First-principles data

1. C14H12Br2N2Pb (C2/c, No. 15): r²SCAN+rVV10 energy above the ground-state hull 142 meV/atom, atomization energy per atom 5.02 eV/atom, crystallographic density Dx 2.59 g/cm^3, SOC-corrected formation energy -0.123 eV/atom